First-principles data

MoRu4Ni3 in Pmm2, Co atom occupying a Ru lattice site (next to 4 Mo, 4 Ni and 4 Ru), 1 out of 16 / PBEsol / energy of substitution 0.06 eV
Ba3Zr2PbO9 in P-3m1, Bi atom occupying a Zr lattice site, 1 out of 6 / HSE06 (remark: doubtful: it includes the strain energy of another functional's geometry) / energy of substitution 9.12 eV
InSb-I, N atom occupying a Sb lattice site, 1 out of 16 / vdW-DF3-opt1 / energy of substitution 1.18 eV
alpha-Sn in Fd-3m, Te substituting for Sn, 1 in 32 / BEEF-vdW / energy of substitution 0.58 eV
Ca2SnO4 in Pbam, Y substituting for Sn, 1 in 4 / PBEsol / energy of substitution -2.09 eV
In2Ga4P3As3 in P1, Cd atom occupying an In lattice site (next to 2 As and 2 P), 1 out of 4 / r2SCAN / energy of substitution 0.82 eV
Sr2Pd5Au5 in Pmmm, Ba atom occupying a Sr lattice site (next to 6 Au and 12 Pd), 1 out of 4 / WC (remark: doubtful: it includes the strain energy of another functional's geometry) / energy of substitution 0.04 eV
Sc2SbBi in Pbcm, Ge atom occupying a Bi lattice site, 1 out of 8 / r2SCAN+SOC (remark: doubtful: it includes the strain energy of another functional's geometry) / energy of substitution 0.49 eV
In2Ga2PAs3 in Pm, Sn substituting for As (site 6 of 6), 1 in 12 / PBEsol / energy of substitution 1.26 eV
Ti5Ge3 in P63/mcm, Au atom occupying a Ti lattice site (15-fold site), 1 out of 20 / SevenNet-l3i5 (machine-learned potential) / energy of substitution 1.10 eV
PtAu2Sn3 in R-3c, In atom occupying a Sn lattice site, 1 out of 12 / SOGGA (remark: doubtful: it includes the strain energy of another functional's geometry) / energy of substitution 0.06 eV
MgAg2SiS4 in I-42m, Bi substituting for Si, 1 in 4 / MACE-MPA-0 (machine-learned potential) / energy of substitution 2.00 eV